Computed values

Within DFT-r2SCAN, a neutral aluminum monovacancy (site 1 of 3) in Al₄AgAu₃La₂ (space group P4̄m2, tetragonal) (cell size N_atoms = 30) is found to have an average nearest-neighbor outward relaxation at the defect site of -0.014 Å and a maximum atomic displacement in the host lattice of 0.117 Å.
A neutral Ti vacancy in C49 TiSi2 (space group Cmcm) (30-atom cell) was studied in DFT-r2SCAN, where its average nearest-neighbor outward relaxation at the defect site equals -0.090 Å and its maximum atomic displacement in the host lattice equals 0.162 Å.
Within DFT-r2SCAN, a neutral Sc vacancy (6-fold site) in Sc8ZrN6 (space group R-3) (30-atom cell) is found to have an average nearest-neighbor outward relaxation at the defect site of 0.161 Å and a maximum atomic displacement in the host lattice of 0.166 Å.
Within DFT-r2SCAN, a neutral Nb-on-Ti antisite in TiTa2Nb5 (space group I4/mmm) (32-atom cell) is found to have an average nearest-neighbor outward relaxation at the defect site of -0.014 Å and a maximum atomic displacement in the host lattice of 0.046 Å.
A neutral silicon monovacancy in Ni₂MoSi₂ (space group P4/mbm, tetragonal) (cell size N_atoms = 30) was studied in DFT-r2SCAN, where its average nearest-neighbor outward relaxation at the defect site equals -0.008 Å and its maximum atomic displacement in the host lattice equals 0.195 Å.
Within DFT-r2SCAN, a neutral tellurium antisite on the selenium site in BiY₈Te₄Se₃ (space group R3̄m, rhombohedral) (cell size N_atoms = 32) is found to have an average nearest-neighbor outward relaxation at the defect site of 0.190 Å and a maximum atomic displacement in the host lattice of 0.197 Å.
A neutral Sn vacancy in TlSnCl3 (space group R-3) (30-atom cell) was studied in r2SCAN+rVV10, where its average nearest-neighbor outward relaxation at the defect site equals 1.212 Å and its maximum atomic displacement in the host lattice equals 1.388 Å.
Within DFT-HSE06, a neutral oxygen monovacancy (next to 2 Ge and 1 Sn) in SnHfGe₂O₈ (space group C2/m, monoclinic) (cell size N_atoms = 36) is found to have an average nearest-neighbor outward relaxation at the defect site of -0.108 Å and a maximum atomic displacement in the host lattice of 0.746 Å.
Within DFT-PBEsol, a neutral selenium antisite on the tellurium site (site 5 of 6) in Zn₇SeTe₆ (space group R3m, rhombohedral) (cell size N_atoms = 42) is found to have an average nearest-neighbor outward relaxation at the defect site of -0.135 Å and a maximum atomic displacement in the host lattice of 0.147 Å.
Within DFT-r2SCAN, a neutral tellurium monovacancy in Na₆OTe₂ (space group P3̄m1, trigonal) (cell size N_atoms = 27) is found to have an average nearest-neighbor outward relaxation at the defect site of 0.019 Å and a maximum atomic displacement in the host lattice of 0.058 Å.
Within DFT-r2SCAN, a neutral ruthenium monovacancy (8-fold site) in GaRu₃Sc₄ (space group R3̄m, rhombohedral) (cell size N_atoms = 32) is found to have an average nearest-neighbor outward relaxation at the defect site of -0.029 Å and a maximum atomic displacement in the host lattice of 0.053 Å.
A neutral molybdenum antisite on the cobalt site in Ni₂CoMoSi₅ (space group I4̄m2, tetragonal) (cell size N_atoms = 45) was studied in DFT-r2SCAN (remark: doubtful: a reported test of magnetic order or of stability may not show what is said of it), where its average nearest-neighbor outward relaxation at the defect site equals 0.180 Å and its maximum atomic displacement in the host lattice equals 1.230 Å.
A neutral Nb vacancy in NbFe2 (space group Fd-3m) (24-atom cell) was studied in DFT-r2SCAN, where its average nearest-neighbor outward relaxation at the defect site equals -0.054 Å and its maximum atomic displacement in the host lattice equals 0.201 Å.
Within DFT-r2SCAN, a neutral phosphorus monovacancy (site 2 of 3) in Al₇P₃As₃Sb (space group Imm2, orthorhombic) (cell size N_atoms = 28) is found to have an average nearest-neighbor outward relaxation at the defect site of -0.201 Å and a maximum atomic displacement in the host lattice of 0.292 Å.
A neutral magnesium monovacancy in Ag₂Au₅Mg (space group C2/m, monoclinic) (cell size N_atoms = 32) was studied in DFT-r2SCAN, where its average nearest-neighbor outward relaxation at the defect site equals -0.030 Å and its maximum atomic displacement in the host lattice equals 0.034 Å.
Within DFT-r2SCAN, a neutral boron antisite on the gallium site in Ga₂Ru₂YB (space group P4/mmm, tetragonal) (cell size N_atoms = 24) is found to have an average nearest-neighbor outward relaxation at the defect site of -0.127 Å and a maximum atomic displacement in the host lattice of 0.152 Å.
A neutral zinc monovacancy in ZnMg₂Sb₂ (space group P3m1, trigonal) (cell size N_atoms = 45) was studied in DFT-r2SCAN, where its average nearest-neighbor outward relaxation at the defect site equals -0.010 Å and its maximum atomic displacement in the host lattice equals 0.220 Å.
A neutral Mg-on-Rh antisite (site 4 of 4) in Mg3LaRh8 (space group Cm) (36-atom cell) was studied in DFT-r2SCAN (remark: doubtful: the result may have an error that comes from the set-up or the analysis), where its average nearest-neighbor outward relaxation at the defect site equals 0.045 Å.
A neutral zirconium monovacancy (site 2 of 2) in V₂Zr₃C₅ (space group C2/m, monoclinic) (cell size N_atoms = 30) was studied in DFT-r2SCAN, where its average nearest-neighbor outward relaxation at the defect site equals 0.121 Å and its maximum atomic displacement in the host lattice equals 0.202 Å.
A neutral gold monovacancy in Cu₃Au₂ (space group R3̄m, rhombohedral) (cell size N_atoms = 35) was studied in DFT-r2SCAN, where its average nearest-neighbor outward relaxation at the defect site equals -0.058 Å and its maximum atomic displacement in the host lattice equals 0.245 Å.
A neutral Se vacancy in Mg2Cd2S3Se (space group R3m) (32-atom cell) was studied in DFT-r2SCAN, where its average nearest-neighbor outward relaxation at the defect site equals -0.303 Å and its maximum atomic displacement in the host lattice equals 0.516 Å.
A neutral indium monovacancy (site 2 of 2) in Al₅In₂P₄As₃ (space group R3m, rhombohedral) (cell size N_atoms = 42) was studied in DFT-r2SCAN, where its average nearest-neighbor outward relaxation at the defect site equals -0.312 Å and its maximum atomic displacement in the host lattice equals 0.450 Å.
A neutral Hg vacancy in Cd2HgSeTe2 (space group C2) (24-atom cell) was studied in DFT-PBEsol, where its average nearest-neighbor outward relaxation at the defect site equals -0.490 Å and its maximum atomic displacement in the host lattice equals 0.531 Å.
Within DFT-r2SCAN, a neutral C vacancy (site 5 of 7) in GeSi7C7Sn (space group Cm) (48-atom cell) is found to have an average nearest-neighbor outward relaxation at the defect site of -0.210 Å and a maximum atomic displacement in the host lattice of 1.257 Å.
A neutral lutetium monovacancy (next to 6 Se) in Lu₄Se₃S (space group Pm3̄m, cubic) (cell size N_atoms = 32) was studied in DFT-r2SCAN, where its average nearest-neighbor outward relaxation at the defect site equals -0.061 Å and its maximum atomic displacement in the host lattice equals 0.061 Å.
Within DFT-r2SCAN, a neutral tin antisite on the zirconium site in SnRu₂Zr (space group P4/mmm, tetragonal) (cell size N_atoms = 32) is found to have an average nearest-neighbor outward relaxation at the defect site of -0.004 Å and a maximum atomic displacement in the host lattice of 0.045 Å.
Within DFT-r2SCAN, a neutral manganese antisite on the magnesium site in Mn₂MgTe₄ (space group I4₁/amd, tetragonal) (cell size N_atoms = 28) is found to have an average nearest-neighbor outward relaxation at the defect site of -0.065 Å and a maximum atomic displacement in the host lattice of 0.067 Å.
Within DFT-r2SCAN, a neutral zirconium monovacancy in Nb₂ZrC₃ (space group Immm, orthorhombic) (cell size N_atoms = 30) is found to have an average nearest-neighbor outward relaxation at the defect site of 0.036 Å and a maximum atomic displacement in the host lattice of 0.120 Å.
A neutral Mg vacancy in Ba3CaMg2 (space group P4/mmm) (24-atom cell) was studied in DFT-r2SCAN, where its average nearest-neighbor outward relaxation at the defect site equals 0.010 Å and its maximum atomic displacement in the host lattice equals 0.082 Å.
Within DFT-r2SCAN, a neutral phosphorus monovacancy (site 1 of 4) in GaIn₂BP₄ (space group Pm, monoclinic) (cell size N_atoms = 32) is found to have an average nearest-neighbor outward relaxation at the defect site of -0.357 Å and a maximum atomic displacement in the host lattice of 0.570 Å.
A neutral aluminum monovacancy (site 1 of 3) in Al₅Ru₆P (space group Immm, orthorhombic) (cell size N_atoms = 24) was studied in DFT-r2SCAN, where its average nearest-neighbor outward relaxation at the defect site equals -0.010 Å and its maximum atomic displacement in the host lattice equals 0.107 Å.
Within DFT-r2SCAN, a neutral scandium antisite on the indium site (site 2 of 2) in In₂ScYN₄ (space group C2/m, monoclinic) (cell size N_atoms = 32) is found to have an average nearest-neighbor outward relaxation at the defect site of -0.034 Å and a maximum atomic displacement in the host lattice of 0.055 Å.